Relaxed structures from a DFT study of the aqueous cleavage of the Ge-O bond of Ge(OH)3-OSiH3 (a cluster model of SiGe's oxide) by OH⁻; no further explicit waters

They can include metastable forms and fragments. Learned potentials proposed many of the starting structures.

The reactants' complex (1 Ge, 7 H, 5 O and 1 Si atoms, charge -1, singlet), relaxed in B3LYP-D4 in a continuum of water:
14
pbc="F F F"
O 1.228 -0.997 -0.857
Ge -0.479 -1.029 -0.834
O -1.28 -2.635 -0.739
O -1.338 -0.424 -2.295
O -1.181 -0.091 0.539
Si -0.607 0.915 1.703
O 2.345 1.388 -0.654
H 1.913 0.48 -0.713
H -0.903 -3.185 -0.035
H -0.946 0.403 -2.619
H 0.706 0.457 2.225
H -1.589 0.932 2.816
H -0.452 2.298 1.184
H 2.582 1.489 0.279

The products' complex (1 Ge, 7 H, 5 O and 1 Si atoms, charge -1, singlet), relaxed in B3LYP-D4 in a continuum of water:
14
pbc="F F F"
O -0.552 -0.555 -1.448
Ge 0.175 -1.712 -0.315
O -1.041 -2.679 0.554
O 1.221 -0.771 0.766
O 0.527 1.521 -0.282
Si -0.349 2.587 0.545
O 1.044 -3.032 -1.132
H -0.228 0.354 -1.128
H -1.655 -2.121 1.058
H 1.071 0.195 0.489
H -1.498 1.958 1.276
H 0.443 3.314 1.588
H -0.955 3.649 -0.321
H 1.798 -2.707 -1.65

An intermediate (1 Ge, 7 H, 5 O and 1 Si atoms, charge -1, singlet), relaxed in B3LYP-D4 in a continuum of water:
14
pbc="F F F"
O -0.417 1.612 1.421
Ge 0.194 -0.03 0.912
O 1.998 -0.302 0.913
O -0.955 -1.337 0.373
O 0.298 0.578 -0.895
Si -0.437 0.105 -2.266
O 0.056 -0.669 2.672
H -0.446 2.181 0.636
H 2.344 -0.036 0.047
H -1.219 -1.868 1.14
H 0.012 0.995 -3.373
H -1.923 0.203 -2.197
H -0.1 -1.292 -2.659
H 0.595 -0.139 3.276
